crystal	symmetry	case	theory	result
tetragonal GeSn₃O₄	P4mm	P = 3 GPa	PBE	lattice parameter a 5.327 angstrom; lattice parameter c 4.607 angstrom; density 6.259 g/cm3; mean nearest-neighbour (NN) spacing 2.144 angstrom; ⟨d⟩ from the Ge site to its 4 NNs 2.088 angstrom
trigonal MgZn₅O₆	P3m1	uniaxial [11̄00] strain of -3%	PBEsol	lattice parameter a 3.186 angstrom; lattice parameter c 15.71 angstrom; density 5.263 g/cm3; mean nearest-neighbour (NN) spacing 1.967 angstrom; shortest Mg–X distance (X in the first shell) 1.952 angstrom; longest Mg–X distance (X = first-shell neighbor) 1.978 angstrom